crystal	case	method	remark	result
clean Rh(111)	MoCl5 adsorbed on a full inhibitor layer of (dimethylamino)trimethylsilane (bound by SiMe3(NMe2) → SiC5H14N* + ½ H2; 2.0 per nm²), less one molecule per cell,, cell footprint 0.99 nm²	transition-state theory on rev-vdW-DF2//r2SCAN+rVV10	not checked against measurements; its electronic state is in doubt; r2SCAN+rVV10's magnetism here may be an artefact; with estimated vibrations	Arrhenius E_des for intact molecular desorption at 400 °C 3.75 eV; log10 of the rate coefficient for molecular desorption in s⁻¹ at 250 °C -17.7; log10 of the rate coefficient for molecular desorption in s⁻¹ at 400 °C -9.6; log10 of the rate coefficient for molecular desorption in s⁻¹ at 550 °C -4.5
bare WC(0001), W termination	MoF6 adsorbed, cell footprint 0.88 nm²	transition-state theory on optB88-vdW//r2SCAN+rVV10	not checked against measurements	Arrhenius E_des for intact molecular desorption at 250 °C 2.57 eV; log10 of the rate coefficient for molecular desorption in s⁻¹ at 150 °C -14.8; log10 of the rate coefficient for molecular desorption in s⁻¹ at 250 °C -8.9; log10 of the rate coefficient for molecular desorption in s⁻¹ at 350 °C -5.0; log10 of the rate coefficient for molecular desorption in s⁻¹ at 450 °C -2.1
amorphous Si3N4 with 4.3 NH2 and 4.3 NH per 100 Å² of surface	MoCl5 adsorbed on a full inhibitor layer of phenol (bound by phenol → C6H5O* + H*; 1.7 per nm²), less one molecule per cell,, cell footprint 1.16 nm²	transition-state theory on r2SCAN+rVV10	not checked against measurements; its electronic state is in doubt; one patch of a glass that a learned potential made; the slab has a lower form; with estimated vibrations	Arrhenius E_des for intact molecular desorption at 400 °C 1.49 eV; log10 of the pre-exponential for desorption of the adsorbed molecule without reaction, in s⁻¹, at 400 °C 19.2; log10 of the rate coefficient for molecular desorption in s⁻¹ at 250 °C 4.8; log10 of the rate coefficient for molecular desorption in s⁻¹ at 400 °C 8.0; log10 of the rate coefficient for molecular desorption in s⁻¹ at 550 °C 10.1
clean Mo(110)	MoCl5 adsorbed on a full inhibitor layer of hexanethiol (bound by HexSH → C6H13S* + ½ H2; 5.9 per nm²), less one molecule per cell,, cell footprint 1.54 nm²	transition-state theory on r2SCAN+rVV10	not checked against measurements; it binds more strongly between the inhibitors; the adsorbed precursor is ionized, so this holds only at about one per cell; the reference layer relaxed to a lower form; with estimated vibrations	Arrhenius E_des for intact molecular desorption at 400 °C 1.66 eV; log10 of the pre-exponential for desorption of the adsorbed molecule without reaction, in s⁻¹, at 400 °C 16.8; log10 of the rate coefficient for molecular desorption in s⁻¹ at 250 °C 0.8; log10 of the rate coefficient for molecular desorption in s⁻¹ at 400 °C 4.4; log10 of the rate coefficient for molecular desorption in s⁻¹ at 550 °C 6.7
amorphous HfO2 with 6.7 OH/nm²	trimethylindium adsorbed on a full inhibitor layer of butanethiol (bound by BuSH + OH* → C4H9S* + H2O; 3.3 per nm²), less one molecule per cell,, cell footprint 1.19 nm²	transition-state theory on r2SCAN+rVV10	not checked against measurements; one patch of a glass that a learned potential made; with estimated vibrations	Arrhenius E_des for intact molecular desorption at 250 °C 1.04 eV; log10 of the pre-exponential for desorption of the adsorbed molecule without reaction, in s⁻¹, at 250 °C 18.9; log10 of the rate coefficient for molecular desorption in s⁻¹ at 150 °C 6.5; log10 of the rate coefficient for molecular desorption in s⁻¹ at 250 °C 8.8; log10 of the rate coefficient for molecular desorption in s⁻¹ at 350 °C 10.4
amorphous WO3, OH coverage 4.1 nm⁻² (native WOx model)	MoCl5 adsorbed on a full inhibitor layer of trimethoxy(propyl)silane (bound by Si(nPr)(OMe)3 + H* → SiC5H13O2* + CH4O; 2.0 per nm²), less one molecule per cell,, cell footprint 1.46 nm²	transition-state theory on r2SCAN+rVV10	not checked against measurements; one patch of a glass that a learned potential made; with estimated vibrations	Arrhenius E_des for intact molecular desorption at 400 °C 0.85 eV; log10 of the pre-exponential for desorption of the adsorbed molecule without reaction, in s⁻¹, at 400 °C 17.3; log10 of the rate coefficient for molecular desorption in s⁻¹ at 250 °C 9.1; log10 of the rate coefficient for molecular desorption in s⁻¹ at 400 °C 10.9; log10 of the rate coefficient for molecular desorption in s⁻¹ at 550 °C 12.1
(0001) face of ruthenium with atomic oxygen adsorbed in one of every four hcp hollows (2×2 periodicity)	tricarbonyl(trimethylenemethane)ruthenium adsorbed on a full inhibitor layer of (dimethylamino)trimethylsilane (bound by SiMe3(NMe2) → SiC3H9* + C2H6N*; 1.1 per nm²), cell footprint 1.76 nm²	transition-state theory on rev-vdW-DF2//r2SCAN+rVV10	not checked against measurements; the inhibitors move aside, over an unknown barrier; with estimated vibrations	Arrhenius E_des for intact molecular desorption at 250 °C 1.54 eV; log10 of the rate coefficient for molecular desorption in s⁻¹ at 150 °C 2.3; log10 of the rate coefficient for molecular desorption in s⁻¹ at 250 °C 5.9; log10 of the rate coefficient for molecular desorption in s⁻¹ at 350 °C 8.2
Si0.5Ge0.5(100) with OH on each dimer's Si and H on its Ge, on alternate sides of the row	MoF6 adsorbed, cell footprint 1.22 nm²	transition-state theory on HSE06-D3(BJ)//r2SCAN+rVV10	not checked against measurements; an electron probably moves on adsorption; its electronic state is in doubt; one random arrangement of the alloy	Arrhenius E_des for intact molecular desorption at 250 °C 0.99 eV; log10 of the rate coefficient for molecular desorption in s⁻¹ at 150 °C 3.8; log10 of the rate coefficient for molecular desorption in s⁻¹ at 250 °C 6.1; log10 of the rate coefficient for molecular desorption in s⁻¹ at 350 °C 7.7; log10 of the rate coefficient for molecular desorption in s⁻¹ at 450 °C 8.7
amorphous SiO2 with 4.1 OH/nm²	tricarbonyl(trimethylenemethane)ruthenium adsorbed on a full inhibitor layer of benzoic acid (bound by PhCOOH + OH* → C7H5O2* + H2O; 3.4 per nm²), less one molecule per cell,, cell footprint 1.45 nm²	transition-state theory on optB88-vdW//r2SCAN+rVV10	not checked against measurements; one patch of a glass that a learned potential made; the slab has a lower form; with estimated vibrations	Arrhenius E_des for intact molecular desorption at 250 °C 0.97 eV; log10 of the rate coefficient for molecular desorption in s⁻¹ at 150 °C 6.0; log10 of the rate coefficient for molecular desorption in s⁻¹ at 250 °C 8.2; log10 of the rate coefficient for molecular desorption in s⁻¹ at 350 °C 9.7
hydroxylated (0001) face of hexagonal La2O3 at an areal OH density of 10.0 nm⁻²	tricarbonyl(2,3-dimethylbutadiene)ruthenium adsorbed, cell footprint 1.20 nm²	transition-state theory on ωB97M-V//r2SCAN+rVV10	not checked against measurements; the slab has a lower form; the surface has many forms, and lower ones may exist	Arrhenius E_des for intact molecular desorption at 250 °C 0.76 eV; log10 of the rate coefficient for molecular desorption in s⁻¹ at 150 °C 8.9; log10 of the rate coefficient for molecular desorption in s⁻¹ at 250 °C 10.7; log10 of the rate coefficient for molecular desorption in s⁻¹ at 350 °C 11.8; log10 of the rate coefficient for molecular desorption in s⁻¹ at 450 °C 12.6
disordered RuO2 layer on Ru(0001), with 3.8 OH per nm² (a model of ruthenium's native oxide)	bis(ethylcyclopentadienyl)ruthenium adsorbed on a full inhibitor layer of bis(dimethylamino)dimethylsilane (bound by SiMe2(NMe2)2 + H* → SiC4H12N* + C2H7N; 1.9 per nm²), less one molecule per cell,, 1.57 nm² cell	transition-state theory on r2SCAN+rVV10	not checked against measurements; its electronic state is in doubt; one patch of a glass that a learned potential made; with estimated vibrations	Arrhenius E_des for intact molecular desorption at 250 °C 0.75 eV; log10 of the pre-exponential for desorption of the adsorbed molecule without reaction, in s⁻¹, at 250 °C 18.2; log10 of the rate coefficient for molecular desorption in s⁻¹ at 150 °C 9.2; log10 of the rate coefficient for molecular desorption in s⁻¹ at 250 °C 11.0; log10 of the rate coefficient for molecular desorption in s⁻¹ at 350 °C 12.1
pristine TiN(100)	tricarbonyl(trimethylenemethane)ruthenium adsorbed on a full inhibitor layer of pentanenitrile (bound by BuCN → C5H8N* + ½ H2; 2.8 per nm²), less one molecule per cell,, cell footprint 1.78 nm²	transition-state theory on rev-vdW-DF2//r2SCAN+rVV10	not checked against measurements; with estimated vibrations	Arrhenius E_des for intact molecular desorption at 250 °C 0.92 eV; log10 of the rate coefficient for molecular desorption in s⁻¹ at 150 °C 8.7; log10 of the rate coefficient for molecular desorption in s⁻¹ at 250 °C 10.8; log10 of the rate coefficient for molecular desorption in s⁻¹ at 350 °C 12.2
clean Cu(111)	tricarbonyl(trimethylenemethane)ruthenium adsorbed on a full inhibitor layer of 1,2,4-triazole (bound by triazole → C2H2N3* + ½ H2; 5.4 per nm²), less one molecule per cell,, cell footprint 1.48 nm²	transition-state theory on optB88-vdW//r2SCAN+rVV10	not checked against measurements; the inhibitors move aside, over an unknown barrier; with estimated vibrations	Arrhenius E_des for intact molecular desorption at 250 °C 0.60 eV; log10 of the rate coefficient for molecular desorption in s⁻¹ at 150 °C 10.4; log10 of the rate coefficient for molecular desorption in s⁻¹ at 250 °C 11.8; log10 of the rate coefficient for molecular desorption in s⁻¹ at 350 °C 12.7
amorphous InGaZnO4 with 6.9 OH per nm²	bis(cyclopentadienyl)ruthenium adsorbed, 1.16 nm² cell	transition-state theory on r2SCAN+rVV10	not checked against measurements; one patch of a glass that a learned potential made; the slab has a lower form	Arrhenius E_des for intact molecular desorption at 250 °C 0.90 eV; log10 of the pre-exponential for desorption of the adsorbed molecule without reaction, in s⁻¹, at 250 °C 16.5; log10 of the rate coefficient for molecular desorption in s⁻¹ at 150 °C 5.8; log10 of the rate coefficient for molecular desorption in s⁻¹ at 250 °C 7.9; log10 of the rate coefficient for molecular desorption in s⁻¹ at 350 °C 9.3; log10 of the rate coefficient for molecular desorption in s⁻¹ at 450 °C 10.2
OH-terminated wurtzite ZnO(0001) with a bridging hydroxyl density of 5.6 nm⁻²	MoCl5 adsorbed, cell footprint 1.08 nm²	transition-state theory on r2SCAN+rVV10	not checked against measurements; includes a rearrangement of the surface; the polar slab has an unscreened field	Arrhenius E_des for intact molecular desorption at 250 °C 4.68 eV; log10 of the pre-exponential for desorption of the adsorbed molecule without reaction, in s⁻¹, at 250 °C 17.9; log10 of the rate coefficient for molecular desorption in s⁻¹ at 150 °C -37.9; log10 of the rate coefficient for molecular desorption in s⁻¹ at 250 °C -27.2; log10 of the rate coefficient for molecular desorption in s⁻¹ at 350 °C -20.0; log10 of the rate coefficient for molecular desorption in s⁻¹ at 450 °C -14.7
W(110), with half a layer of O in threefold hollows (2×1)	tetrakis(dimethylamido)hafnium adsorbed on a full inhibitor layer of (dimethylamino)trimethylsilane (bound by SiMe3(NMe2) → SiC3H9* + C2H6N*; 1.2 per nm²), less one molecule per cell,, 1.70 nm² cell	transition-state theory on rev-vdW-DF2//r2SCAN+rVV10	not checked against measurements; with estimated vibrations	Arrhenius E_des for intact molecular desorption at 250 °C 2.20 eV; log10 of the rate coefficient for molecular desorption in s⁻¹ at 150 °C -2.1; log10 of the rate coefficient for molecular desorption in s⁻¹ at 250 °C 2.9; log10 of the rate coefficient for molecular desorption in s⁻¹ at 350 °C 6.3
bare Co(0001)	dicobalt hexacarbonyl tert-butylacetylene adsorbed, 1.47 nm² cell	transition-state theory on rev-vdW-DF2//r2SCAN+rVV10	this method missed its lab check on desorption	Arrhenius E_des for intact molecular desorption at 250 °C 4.48 eV; log10 of the rate coefficient for molecular desorption in s⁻¹ at 150 °C -32.0; log10 of the rate coefficient for molecular desorption in s⁻¹ at 250 °C -21.8; log10 of the rate coefficient for molecular desorption in s⁻¹ at 350 °C -14.9; log10 of the rate coefficient for molecular desorption in s⁻¹ at 450 °C -9.9
amorphous Al2O3 with 7.2 OH per nm²	WF6 adsorbed on a full inhibitor layer of (dimethylamino)trimethylsilane (bound by SiMe3(NMe2) + H* → SiC3H9* + C2H7N; 2.7 per nm²), 1.11 nm² cell	transition-state theory on optB88-vdW//r2SCAN+rVV10	not checked against measurements; one patch of a glass that a learned potential made; the slab has a lower form; with estimated vibrations	Arrhenius E_des for intact molecular desorption at 400 °C 0.37 eV; log10 of the rate coefficient for molecular desorption in s⁻¹ at 250 °C 11.8; log10 of the rate coefficient for molecular desorption in s⁻¹ at 400 °C 12.7; log10 of the rate coefficient for molecular desorption in s⁻¹ at 550 °C 13.2
fully OH-covered 4H-SiC(0001) with one OH on each top Si site	bis(ethylbenzene)molybdenum adsorbed, cell footprint 0.98 nm²	transition-state theory on rev-vdW-DF2//r2SCAN+rVV10	not checked against measurements; an electron probably moves on adsorption; on the hexagonally stacked one of this polytype's two terraces	Arrhenius E_des for intact molecular desorption at 250 °C 0.68 eV; log10 of the rate coefficient for molecular desorption in s⁻¹ at 150 °C 10.0; log10 of the rate coefficient for molecular desorption in s⁻¹ at 250 °C 11.6; log10 of the rate coefficient for molecular desorption in s⁻¹ at 350 °C 12.6
distorted cubic TaN(100), bare	pentakis(dimethylamido)tantalum adsorbed on a full inhibitor layer of acetic acid (bound by AcOH → C2H3O2* + ½ H2; 5.2 per nm²), less one molecule per cell,, cell footprint 1.54 nm²	transition-state theory on r2SCAN+rVV10	not checked against measurements; the ideal slab's distortion is peculiar to this cell; with estimated vibrations	Arrhenius E_des for intact molecular desorption at 250 °C 1.10 eV; log10 of the pre-exponential for desorption of the adsorbed molecule without reaction, in s⁻¹, at 250 °C 19.6; log10 of the rate coefficient for molecular desorption in s⁻¹ at 150 °C 6.6; log10 of the rate coefficient for molecular desorption in s⁻¹ at 250 °C 9.1; log10 of the rate coefficient for molecular desorption in s⁻¹ at 350 °C 10.8
bare NiSi(010), in the setting Pnma, whose b is the shortest axis	bis(ethylcyclopentadienyl)ruthenium adsorbed on a full inhibitor layer of (dimethylamino)trimethylsilane (bound by SiMe3(NMe2) → SiC5H14N* + ½ H2; 0.9 per nm²), 1.13 nm² cell	transition-state theory on rev-vdW-DF2//r2SCAN+rVV10	not checked against measurements; the slab has a lower form; with estimated vibrations	Arrhenius E_des for intact molecular desorption at 250 °C 0.98 eV; log10 of the rate coefficient for molecular desorption in s⁻¹ at 150 °C 6.5; log10 of the rate coefficient for molecular desorption in s⁻¹ at 250 °C 8.8; log10 of the rate coefficient for molecular desorption in s⁻¹ at 350 °C 10.3
hydroxylated monoclinic ZrO2(-111), with 4.5 bridging OH per nm²	MoCl5 adsorbed on a full inhibitor layer of butanal (bound by butanal + H* → C4H9O*; 3.0 per nm²), less one molecule per cell,, 1.33 nm² cell	transition-state theory on rev-vdW-DF2//r2SCAN+rVV10	not checked against measurements; with estimated vibrations	Arrhenius E_des for intact molecular desorption at 400 °C 1.19 eV; log10 of the rate coefficient for molecular desorption in s⁻¹ at 250 °C 6.2; log10 of the rate coefficient for molecular desorption in s⁻¹ at 400 °C 8.8; log10 of the rate coefficient for molecular desorption in s⁻¹ at 550 °C 10.4
Cu2O(100) with 5.6 bridging OH per nm² (a model of copper's native oxide), carrying the product of O-H* + MoOF4 → O-MoOF3* + HF	H2 adsorbed, cell footprint 1.43 nm²	transition-state theory on HSE06-D3(BJ)//r2SCAN+rVV10	not checked against measurements; its electronic state is in doubt; the precursor's own reaction is doubtful	Arrhenius E_des for intact molecular desorption at 250 °C 0.02 eV; log10 of the rate coefficient for molecular desorption in s⁻¹ at 150 °C 12.4; log10 of the rate coefficient for molecular desorption in s⁻¹ at 250 °C 12.5; log10 of the rate coefficient for molecular desorption in s⁻¹ at 350 °C 12.5; log10 of the rate coefficient for molecular desorption in s⁻¹ at 450 °C 12.5
model native oxide of Mo: a-MoO3, 4.1 OH nm⁻²	bis(ethylcyclopentadienyl)ruthenium adsorbed on a full inhibitor layer of pyridine (bound by pyridine → C5H4N* + H*; 2.0 per nm²), less one molecule per cell,, cell footprint 1.46 nm²	transition-state theory on optB88-vdW//r2SCAN+rVV10	not checked against measurements; one patch of a glass that a learned potential made; with estimated vibrations	Arrhenius E_des for intact molecular desorption at 250 °C 1.07 eV; log10 of the rate coefficient for molecular desorption in s⁻¹ at 150 °C 5.5; log10 of the rate coefficient for molecular desorption in s⁻¹ at 250 °C 8.0; log10 of the rate coefficient for molecular desorption in s⁻¹ at 350 °C 9.6